crystal & space group & case & theory & remark & result \\
\hline
free-standing (001) slab of monoclinic (P21/c) Hf$_{0.5}$Zr$_{0.5}$O$_2$ with 6 cation layers & - & planes alternating Hf and Zr, 2×1 in-plane supercell, unpassivated, 1 Zn substituting Hf plus 1 O vacancy per 53 Å² surface cell, dopants in the second cation layer from the lower-vacuum-level face of the undoped film & r2SCAN+rVV10 & not checked against measurements & avg. effective CN of Zn 3.9; average bond length d$_{avg}$ at the Zn site 1.958 Å; mean Zn Bader charge 1.33 e; separation of the closest Zn–V_O pair 2.93 Å; bond-vector change averaged over bonds far from the dopants 0.05 Å \\
a-InGaZnO (In:Ga:Zn = 3:1:1) & - & O atom (bonded to 3 In; 3.45 Å from the defect) at an O vacancy holding two H (charge 0; as two H on metals; the missing O was bonded to 4 In; nearest metals In at 2.1 Å, In at 2.2 Å, In at 2.4 Å, In at 2.6 Å and In at 3.8 Å) & LAK on r2SCAN geometries & such values missed their lab check; a learned potential made the glass; the structure isn't a minimum in HSE06 & oxygen-17 quadrupolar coupling C_Q 5.02 MHz \\
RuO$_4$ on the Si$_{0.5}$Ge$_{0.5}$(100) surface bearing OH on Si and H on Ge of every dimer in the alternate-side configuration & - & molecular adsorption, coverage 0.82 nm⁻² & r2SCAN+rVV10 & one random arrangement of the alloy; at best metastable, as a reacted form is lower in r2SCAN+rVV10; a bond of the surface opens & shortest bond from adsorbate O to surface Si 1.68 Å; largest change in Ru-O bond length on adsorption 0.229 Å \\
diamond-cubic germanium & - & substitutional P atom adjacent to a substitutional P atom (PGe–PGe), net magnetization 0 μB (q = +2), 1 μB (q = +1) & r2SCAN meta-GGA & the pair isn't bound at some charges; one charge would lose its carrier to a band; such values missed their lab check & E(q = +2, R$_{eq}$ of q = +1) − E(q = +2, R$_{eq}$ of q = +2) 0.33 eV; S (q = +2, from the q = +1 geometry) 17; effective phonon energy ħΩ in charge state +2, along the +2/+1 configuration coordinate 20 meV; effective phonon energy ħΩ in charge state +1, along the +2/+1 configuration coordinate 15 meV \\
Si$_{30}$C$_{10}$O$_{55}$H$_{30}$ supercell representing OSG (SiCOH) with 1 terminal methyl per 3 Si & - & reaction Si-CH3 + H2S → Si-SH + CH4 of one molecule with one Si-CH3 bond, site selected as typical, Si–C distance 1.83 Å, first shell of 3 O and 1 C for the attacked Si, 3 H and 1 Si for the leaving C, Si–C–neighbor angles 110°, 111°, 112° & r2SCAN on r2SCAN+rVV10 geometries & not checked against measurements; the glass is a bond-switching model & energy of the unreacted molecule adjacent to the bond vs. the isolated molecule and guest-free glass -0.19 eV \\
SiIN(CH3)2 adsorbed on Si/Ti-terminated Ti5Si3(0001) & - & - & r2SCAN+rVV10//rev-vdW-DF2 & the same calculation in rev-vdW-DF2 missed its lab check; run without spin, with rev-vdW-DF2's change with spin added; the program warned about an electronic state & formation energy relative to CH$_4$(g), NH$_3$(g), SiH$_4$(g), HI(g) and H$_2$(g) -1.78 eV \\
rhombohedral lanthanum aluminum oxide & R-3c & Al vacancy adjacent to substitutional Mg on the Al site (VAl–MgAl), charge -2, atom: Mg with 5 O at 1.94 to 1.99 Å, part of the defect & HSE06 ΔSCF on r2SCAN geometries & such values missed their lab check, which had only other elements; the frozen core may make Mg's shifts 10 to 20% too large & Mg 2p binding energy minus that of magnesium substituting for aluminum in charge state -1 0.60 eV \\
4H-carborundum & - & substitutional Mg on the Si site adjacent to substitutional Mg on the Si site (MgSi–MgSi), polytype: 4H, defect charge: +1, total spin: 5/2, sites: hexagonal Si and quasi-cubic Si, approx. defect point group: Cs & HSE06 hybrid DFT & such values missed their lab check; not corrected for spin contamination; values under 150 MHz may be the supercell's & ZFS parameter D (spin-spin only) -218 MHz; spin-spin ZFS parameter abs(E$_{SS}$) 41 MHz \\